First-principles data

compound, space group, functional, remark, calculated bandgap energy [eV], experiment
InGaSeS, R3m, HSE, -, 1.7, -
YRuBO5, No. 2, HSE, -, 1.4, -
CoGaNbO6, No. 150, r²SCAN+U, -, 0.7, -
Ca6Pt5RhF24, P-1, HSE, -, 0.0, -
Ba2AlIO6, No. 225, HSE, -, 2.6, -
beta-TaON, No. 14, B3LYP, -, 3.6, band gap = 2.4 eV
InAlSe2S, No. 12, r²SCAN+rVV10, -, 1.1, -
Ga2Te3, No. 44, HSE, -, 0.9, "Ga2Te3 (sphalerite type, F-43m): band gap = 1.1 eV"
Ba(VO)2(PO4)2·4H2O, No. 2, r²SCAN+U, -, 2.1, -
Ti2As, No. 194, r²SCAN+rVV10, -, 0.0, -
Sn6Ge, P4/mmm, r²SCAN, -, 0.0, -
CdZn3Si4As8, No. 1, HSE, -, 1.8, -
Au5BO4, No. 14, r²SCAN, -, 0.0, -
TaOI2Br, No. 8, HSE, -, 1.9, -
V2NiPtSi2, Pmn21, r²SCAN, -, 0.0, -
Zn2NiO3, No. 164, HSE, -, 3.0, -
NaCuNi3O8, R-3m, HSE, -, 2.7, -
NaNdMnWO6, P21, HSE, 4f levels left out, 3.3, -
Cd2OTe, I-42d, r²SCAN, -, 0.1, -
Y8MnFe4Sc2GaO24, No. 14, HSE, -, 2.4, -
Al2SiSe, No. 122, HSE, -, 1.8, -
NaScGaZr2N5, No. 160, HSE, -, 2.0, -
WRu, No. 187, r²SCAN, -, 0.0, "WRu (phase not stated): band gap = 0 eV (a metal, no gap)"
Ni4Pd5, No. 139, r²SCAN, -, 0.0, -